Simulation summary

The (201) surface of TiNb3C4 [Cmmm] was studied in the study of adsorption in HSE06+D4 (starting from r²SCAN's structures), where its O adsorption energy (HSE06+D4) equals 0.48 eV. Within the study of adsorption in HSE06+D4 (starting from r²SCAN's structures), Ni$_{3}$Ga$_{7}$ (111) [No. 229] is found to have an O adsorption energy (HSE06+D4) of 0.20 eV, a N adsorption energy (HSE06+D4) of 0.46 eV and a nitrogen adsorption energy minus oxygen adsorption energy using HSE06 with the D4 dispersion correction of 0.26 eV. Within the study of adsorption in HSE06+D4 (starting from r²SCAN's structures), HfWSi (210) [No. 62] is found to have an O adsorption energy (HSE06+D4) of -2.12 eV. Within the study of adsorption in HSE06+D4 (starting from r²SCAN's structures), Sc$_{3}$MgAg$_{4}$ (001) [No. 123] is found to have an O adsorption energy (HSE06+D4) of -1.53 eV. Within the study of adsorption in HSE06+D4 (starting from r²SCAN's structures), ThW$_{2}$Si$_{2}$C (001) [No. 123] is found to have an O adsorption energy (HSE06+D4) of -2.11 eV. Ag$_{2}$HgGeTeSe$_{3}$ (001) [No. 8] was studied in the study of adsorption in HSE06+D4 (starting from r²SCAN+rVV10's structures), where its O adsorption energy (HSE06+D4) equals 1.69 eV. ZrNb$_{2}$C$_{2}$ (103) [No. 71] was studied in the study of adsorption in HSE06+D4 (starting from r²SCAN's structures), where its O adsorption energy (HSE06+D4) equals -2.75 eV. W$_{3}$Mo (110) [No. 225] was studied in the study of adsorption in HSE06+D4 (starting from r²SCAN's structures), where its O adsorption energy (HSE06+D4) equals -1.94 eV, its N adsorption energy (HSE06+D4) equals -2.37 eV and its nitrogen adsorption energy minus oxygen adsorption energy using HSE06 with the D4 dispersion correction equals -0.42 eV. stannite-type CuZn$_{2}$GaSe$_{4}$ (102) was studied in the study of adsorption in HSE06+D4 (starting from r²SCAN's structures), where its O adsorption energy (HSE06+D4) equals 2.19 eV, its S adsorption energy (HSE06+D4) equals 0.57 eV and its oxygen adsorption energy minus sulfur adsorption energy using HSE06 with the D4 dispersion correction equals 1.616 eV. HgCd$_{2}$Te$_{3}$ (010) [No. 9] was studied in the study of adsorption in HSE06+D4 (starting from r²SCAN+rVV10's structures), where its O adsorption energy (HSE06+D4) equals 2.34 eV, its S adsorption energy (HSE06+D4) equals 0.63 eV and its oxygen adsorption energy minus sulfur adsorption energy using HSE06 with the D4 dispersion correction equals 1.715 eV. The (001) surface of ZrVSi [P4/nmm] (slab: large) was studied in the study of adsorption in HSE06+D4 (starting from r²SCAN's structures), where its O adsorption energy (HSE06+D4) equals -1.787 eV. CsCl-type NiGa (110) was studied in the study of adsorption in HSE06+D4 (starting from r²SCAN's structures), where its O adsorption energy (HSE06+D4) equals 0.71 eV, its N adsorption energy (HSE06+D4) equals 1.16 eV and its nitrogen adsorption energy minus oxygen adsorption energy using HSE06 with the D4 dispersion correction equals 0.45 eV.